r2SCAN+rVV10 gives one HCl molecule in a-SiO2 with a low mass density (at one cell's bottleneck, in a ring of 10 Si and 10 O atoms, centred 2.72 Å from the nearest atom of the undisturbed glass, closest contact H to O 2.35 Å) (remark: not checked against measurements; the glass is a bond-switching model) a barrier to permeation (highest point of the easiest path through the glass, relative to the free gas) of -0.13 eV, a barrier to diffusion (highest point of the easiest path through the glass, relative to the lowest site) of 0.27 eV and a zero-point correction to the barrier to permeation of 0.04 eV. r2SCAN on r2SCAN+rVV10 geometries predicts that one H2 molecule in amorphous organosilicate dielectric (SiCOH) averaging 0.67 methyl groups per silicon atom (simulated as Si27C18O45H54) (at one cell's bottleneck, centred 1.9 Å from the nearest atom of the undisturbed glass, closest contact H to H 2.34 Å) (remark: not checked against measurements; the glass is a bond-switching model) has a barrier to permeation (highest point of the easiest path through the glass, relative to the free gas) of 0.10 eV and a barrier to diffusion (highest point of the easiest path through the glass, relative to the lowest site) of 0.13 eV.